Simulation summary

* Cu2PdSi in Amm2: WC (remark: doubtful: it includes the strain energy of another functional's geometry) enthalpy of formation -0.23 eV/atom
* Al4NP2As in Pm: LDA (remark: doubtful: it includes the strain energy of another functional's geometry) enthalpy of formation -0.66 eV/atom
* Nb3Fe2Ni in I4/mmm: SevenNet-l3i5 (machine-learned potential) enthalpy of formation -0.10 eV/atom
* TiSnO3 in R-3c: SevenNet-l3i5 (machine-learned potential) enthalpy of formation -2.19 eV/atom
* HfBa2OS3 in Immm: revTPSS (remark: doubtful: it includes the strain energy of another functional's geometry) enthalpy of formation -2.39 eV/atom
* In3Ru in P42/mnm: WC (remark: doubtful: it includes the strain energy of another functional's geometry) enthalpy of formation -0.16 eV/atom
* InMg in C2/m: PBEsol enthalpy of formation -0.10 eV/atom
* Tl2GeClBr5 in I4mm: PET-OMat-S (machine-learned potential) enthalpy of formation -0.86 eV/atom